A neutral Ta monovacancy (VTa) (site 2 of 2) in Ta₅NbRh₂ [P-4m2] (32-atom cell) was studied in r²SCAN+D3(BJ), where its electronic density of states near the Fermi level (within about 0.4 eV) equals 0.686 states/eV per atom.
A neutral Hf monovacancy (VHf) in HfZr₂O [Pnna] (32-atom cell) was studied in DFT-LDA, where its electronic density of states near the Fermi level (within about 0.4 eV) equals 0.660 states/eV per atom.
Ti2Nb8Ge3Si3 [P1] was studied in OFR2, where its electronic density of states near the Fermi level (within about 0.4 eV) equals 0.658 states/eV per atom.
PoSe [P4/mmm] was studied in HSE06 hybrid DFT, where its electronic density of states near the Fermi level (within about 0.4 eV) equals 0.447 states/eV per atom.
Within HSE06 hybrid DFT, CmPd₃ [Pm-3m] (remark: doubtful) is found to have an electronic density of states near the Fermi level (within about 0.4 eV) of 0.253 states/eV per atom.
A neutral Ti interstitial (Tiᵢ) in Ba₃Ti₂InO₉ [P-3m1] (30-atom cell) was studied in MS0, where its electronic density of states near the Fermi level (within about 0.4 eV) equals 0.011 states/eV per atom, its cell spin magnetic moment equals 0.000 μ_B and its largest on-site spin moment equals 0.000 μ_B.
Within r2SCAN meta-GGA, N substituting for O in GdNiO3 [R-3c] (8.33% N) is found to have an electronic density of states near the Fermi level (within about 0.4 eV) of 0.192 states/eV per atom, a spin polarization near the Fermi level of 68.20 %, a cell spin magnetic moment of 31 μ_B and a largest on-site spin moment of 6.926 μ_B.
Within HSE06 hybrid DFT, La₃TiAlS₇ [P6₃] (remark: doubtful: the cell's symmetry or starting geometry may have kept it from a lower structure) is found to have an electronic density of states near the Fermi level (within about 0.4 eV) of 0.043 states/eV per atom and a spin polarization near the Fermi level of 99.84 %.
Within HSE12s, La₂Pd₃InSn₄ [P-4m2] is found to have an electronic density of states near the Fermi level (within about 0.4 eV) of 0.332 states/eV per atom.
Within BEEF-vdW, a neutral Ga-on-Ir antisite defect (GaIr) (9-fold site) in Y₄Ir₄Ga [C2/m] (27-atom cell) is found to have an electronic density of states near the Fermi level (within about 0.4 eV) of 0.643 states/eV per atom.
Within optB88-vdW, La on the Hf site (LaHf) (next to 6 Se) in Hf₂SnSe₄Te₂ [P3m1] (1 in 8) is found to have an electronic density of states near the Fermi level (within about 0.4 eV) of 0.259 states/eV per atom.
Within DFT (PBEsol), substitutional Sb (SbAl) in Al [I4/mmm] (1 in 36) is found to have an electronic density of states near the Fermi level (within about 0.4 eV) of 0.398 states/eV per atom.
Ga on the Al site (GaAl) in ScCu₄Al [F-43m] (1 in 4) was studied in HSE06 hybrid DFT, where its electronic density of states near the Fermi level (within about 0.4 eV) equals 0.212 states/eV per atom.
Within BEEF-vdW, Sr6Au9Ag3Al10Cd2 [P2] (close pair) is found to have an electronic density of states near the Fermi level (within about 0.4 eV) of 0.476 states/eV per atom.
Within r²SCAN+D3(BJ), Hf3TaSe8 [P2/m] is found to have an electronic density of states near the Fermi level (within about 0.4 eV) of 0.273 states/eV per atom.
A neutral Cu-on-Al antisite defect (CuAl) in Nb₂Cu₃Al [P6₃/mmc] (36-atom cell) was studied in HSE06 hybrid DFT, where its electronic density of states near the Fermi level (within about 0.4 eV) equals 0.520 states/eV per atom, its spin polarization near the Fermi level equals -34.36 %, its cell spin magnetic moment equals 12.01 μ_B and its largest on-site spin moment equals 1.008 μ_B.
Within TM, Pt on the Pd site (PtPd) (next to 2 Al, 7 Pd and 4 Sc) in Sc₂Pd₅Al [Pbam] (1 in 20) is found to have an electronic density of states near the Fermi level (within about 0.4 eV) of 0.519 states/eV per atom.
Within r2SCAN meta-GGA, Si on the Ga site (SiGa) in Mg₃Ni₂Ga [Fd-3m] (1 in 4) is found to have an electronic density of states near the Fermi level (within about 0.4 eV) of 0.426 states/eV per atom.
Within r²SCAN+SOC, TaIr [Pmma] is found to have an electronic density of states near the Fermi level (within about 0.4 eV) of 0.752 states/eV per atom.
Within WC, a neutral N monovacancy (VN) (next to 3 Mo and 1 W) in Ta₂W₃MoN₆ [P3m1] (48-atom cell) is found to have an electronic density of states near the Fermi level (within about 0.4 eV) of 0.577 states/eV per atom.
CoNi₇ [P-6m2] was studied in v2-sregTM, where its electronic density of states near the Fermi level (within about 0.4 eV) equals 1.430 states/eV per atom, its spin polarization near the Fermi level equals -74.70 % and its largest on-site spin moment equals 1.856 μ_B.
Within SG4, SnGe3Pb3C3 [R3m] is found to have an electronic density of states near the Fermi level (within about 0.4 eV) of 0.388 states/eV per atom.
Cd on the Ca site (CdCa) (site 2 of 3) in SrCa₆Mg₂ [P4/mmm] (1 in 24) was studied in DFT (PBEsol), where its electronic density of states near the Fermi level (within about 0.4 eV) equals 1.099 states/eV per atom.
Within r2SCAN meta-GGA, Re₃P₄ [P-1] is found to have an electronic density of states near the Fermi level (within about 0.4 eV) of 0.382 states/eV per atom.